Calculated properties

r2SCAN predicts that AlPd2Ge2 (0001) (P-3m1) has a WF of 4.91 eV.

r2SCAN gives V2HfO7 (P21/c) a ρ_calc of 3.55 g/cm³, a decomposition energy (negative if stable) of -42 meV atom⁻¹ and an energy of cohesion of 6.47 eV per atom.